Calculated properties

crystal; symmetry; system; theory; heat of formation [eV atom⁻¹]
TiVCo₄Sn₂; P4/nmm, No. 129; (2+2) SL; PET-OMat-S (machine-learned potential); -0.24
MgZnCd₂Te₄; P4̄m2, No. 115; (1+1) SL; PBEsol; -0.48